DFT results

Task: estimate the r2SCAN result for Ni2VGa (P4/mmm).
Answer: electric field gradient V$_{zz}$ at Ni -2.20 ×10²¹ V/m², Ni quadrupolar asymmetry parameter η$_{Q}$ 0.00, modulus of the nickel nuclear quadrupole coupling e²Qq/h 8.62 MHz, highest Ni NQR frequency 4.31 MHz, electric field gradient V$_{zz}$ at V 0.51 ×10²¹ V/m² and V quadrupolar asymmetry parameter η$_{Q}$ 0.00